According to r²SCAN+rVV10 with HSE06 band edges, P31c Ge3N4(10-10) on F-43m GaAs(110) has a valence-band edge of Ge₃N₄ above that of GaAs of -0.89 eV and a conduction-band edge of Ge₃N₄ above that of GaAs of 1.62 eV.
According to r²SCAN+rVV10 with HSE06 band edges, a film of P-62m CaAgP(10-10) on F-43m CdS(111)A has a valence-band edge of CaAgP above that of CdS of 1.96 eV and a conduction-band edge of CaAgP above that of CdS of 0.00 eV.
At the r²SCAN+rVV10 with HSE06 band edges level, P63/mmc WS2(0001) on P21/c La2Si2O7(011) shows a valence-band edge of WS₂ above that of La₂Si₂O₇ of 0.35 eV and a conduction-band edge of WS₂ above that of La₂Si₂O₇ of -5.10 eV.
According to r²SCAN+rVV10 with HSE06 band edges, a film of R-3m Bi₂Se₃(0001) on P-6m2 GaSe(0001) has a valence-band edge of Bi₂Se₃ above that of GaSe of -0.30 eV.
At the r²SCAN+rVV10 with HSE06 band edges level, a film of Pbam Bi₂Al₄O₉(100) on Cmcm SnSe(010) shows a valence-band edge of Bi₂Al₄O₉ above that of SnSe of -1.53 eV and a conduction-band edge of Bi₂Al₄O₉ above that of SnSe of 1.84 eV.
According to r²SCAN+rVV10 with HSE06 band edges, a film of P2₁/m ZrS₃(001) on Pm-3m RbCaF₃(110) has a valence-band edge of ZrS₃ above that of RbCaF₃ of 2.63 eV and a conduction-band edge of ZrS₃ above that of RbCaF₃ of -4.12 eV.
According to r²SCAN+rVV10 with HSE06 band edges, a film of Fm-3m HgF₂(111) on P6₃/mmc InGaO₃(0001) has a valence-band edge of HgF₂ above that of InGaO₃ of -1.14 eV and a conduction-band edge of HgF₂ above that of InGaO₃ of -1.95 eV.
At the r²SCAN+rVV10 with HSE06 band edges level, a film of Fm-3m ZrO₂(111) on Cmcm InBr(111) shows a valence-band edge of ZrO₂ above that of InBr of -3.17 eV and a conduction-band edge of ZrO₂ above that of InBr of 0.52 eV.
At the r²SCAN+rVV10 level, a film of I-42d CuInS₂(110) on I-42d ZnSiAs₂(110) (remark: not checked against measurements) shows a valence-band edge of CuInS₂ above that of ZnSiAs₂ of -0.08 eV and a conduction-band edge of CuInS₂ above that of ZnSiAs₂ of -1.06 eV.
According to r²SCAN+rVV10 with HSE06 band edges, Pmc21 AlInN2(100) [wurtzite (11-20)] on Cmc21 SrBi2Ta2O9(100) has a valence-band edge of AlInN₂ above that of SrBi₂Ta₂O₉ of 0.95 eV and a conduction-band edge of AlInN₂ above that of SrBi₂Ta₂O₉ of -0.27 eV.
According to HSE06, a film of P-4m2 Si₃Ge(110) [diamond structure (100)] on I-42d ZnSiAs₂(100), lattice match 2 (remark: not checked against measurements) has a valence-band edge of Si₃Ge above that of ZnSiAs₂ of -0.07 eV and a conduction-band edge of Si₃Ge above that of ZnSiAs₂ of -0.92 eV.
According to r²SCAN+rVV10 with HSE06 band edges, a film of R-3m AgScO₂(0001) on P-6c2 BaTiSi₃O₉(0001) has a valence-band edge of AgScO₂ above that of BaTiSi₃O₉ of 1.89 eV and a conduction-band edge of AgScO₂ above that of BaTiSi₃O₉ of 0.34 eV.
At the r²SCAN+rVV10 with HSE06 band edges level, P-4m2 HgCdTe2(112) [zincblende (110)] on Pnma GeS(001) shows a valence-band edge of HgCdTe₂ above that of GeS of -0.09 eV and a conduction-band edge of HgCdTe₂ above that of GeS of -1.34 eV.
According to r²SCAN+rVV10 with HSE06 band edges, a film of R-3m RbHoSe₂(10-14) on P2₁/c ZrO₂(110) (remark: 4f levels left out) has a valence-band edge of RbHoSe₂ above that of ZrO₂ of 2.24 eV and a conduction-band edge of RbHoSe₂ above that of ZrO₂ of -0.39 eV.
According to r²SCAN+rVV10 with HSE06 band edges, C2221 Y3TaO7(100) on Pnma GeSe(001) has a valence-band edge of Y₃TaO₇ above that of GeSe of -3.63 eV and a conduction-band edge of Y₃TaO₇ above that of GeSe of 0.10 eV.
According to r²SCAN+rVV10 with HSE06 band edges, a film of P4mm BaTiO₃(110) on R-3m Bi₂Se₃(0001) has a valence-band edge of BaTiO₃ above that of Bi₂Se₃ of -1.07 eV.
At the r²SCAN+rVV10 level, a film of I-42d CdSnP₂(110) on P-4m2 AlInP₂(100) [zincblende (110)] (remark: not checked against measurements) shows a valence-band edge of CdSnP₂ above that of AlInP₂ of 0.24 eV and a conduction-band edge of CdSnP₂ above that of AlInP₂ of -0.73 eV.
According to r²SCAN+rVV10 with HSE06 band edges, a film of P-4m2 Ga₂AsP(100) [zincblende (110)] on P4/nmm LaOF(100) has a valence-band edge of Ga₂AsP above that of LaOF of 2.98 eV and a conduction-band edge of Ga₂AsP above that of LaOF of -1.65 eV.
According to r²SCAN+rVV10 with dielectric-dependent hybrid r²SCAN band edges, a film of I-42d ZnSnP₂(100) on F-43m BeTe(100), lattice match 2 (remark: not checked against measurements) has a valence-band edge of ZnSnP₂ above that of BeTe of 0.42 eV and a conduction-band edge of ZnSnP₂ above that of BeTe of -0.52 eV.
At the r²SCAN+rVV10 with HSE06 band edges level, a film of C2/m Ga₂O₃(100) on F-43m CdS(100) shows a valence-band edge of Ga₂O₃ above that of CdS of -1.91 eV and a conduction-band edge of Ga₂O₃ above that of CdS of 0.15 eV.
According to r²SCAN+rVV10 with HSE06 band edges, a film of Pa-3 SrN₂O₆(100) on I4/mmm Ba₄Sb₂O(001) has a valence-band edge of SrN₂O₆ above that of Ba₄Sb₂O of -4.70 eV and a conduction-band edge of SrN₂O₆ above that of Ba₄Sb₂O of 0.12 eV.
According to r²SCAN+rVV10 with HSE06 band edges, a film of P-4m2 AlGaAs₂(112) [zincblende (110)] on I4/m CsAgO(110) has a valence-band edge of AlGaAs₂ above that of CsAgO of -0.08 eV and a conduction-band edge of AlGaAs₂ above that of CsAgO of -1.06 eV.
According to r²SCAN+rVV10 with HSE06 band edges, a film of Fm-3m Mg₂Ge(111) on P4₁2₁2 TeO₂(110) has a valence-band edge of Mg₂Ge above that of TeO₂ of 2.65 eV and a conduction-band edge of Mg₂Ge above that of TeO₂ of -1.05 eV.
According to r²SCAN+rVV10 with HSE06 band edges, F-43m GaAs(110) on Pmc21 AlGaN2(100) [wurtzite (11-20)] has a valence-band edge of GaAs above that of AlGaN₂ of 1.95 eV and a conduction-band edge of GaAs above that of AlGaN₂ of -1.13 eV.